r²SCAN gives ZrNbTi2Si4 (Pm) a ⟨dNN⟩ (Nb site, 7-fold coordination) of 2.651 Å.